First-principles data

crystal & case & functional & remark & energy separation of filled and empty bands in the doped crystal at the calculated k-points [eV] \\
\hline
cubic SrTiO$_3$ (Pm-3m) with a 3.7% Ce fraction on the Ti sublattice (6.2×10²⁰ cm⁻³) & periodic array of neutral dopants, at the undoped r2SCAN lattice, no spin-orbit coupling & r²SCAN & not checked against measurements; forms that distort the whole host were lower & 2.327 \\
tin-doped diamond (Fd-3m, 1.56% of C sites substituted, 2.8×10²¹ cm⁻³) & periodic array of neutral dopants, at the undoped r2SCAN lattice, no spin-orbit coupling & HSE06 on r²SCAN geometries & not checked against measurements; other states lie between the host-like edges & 4.645 \\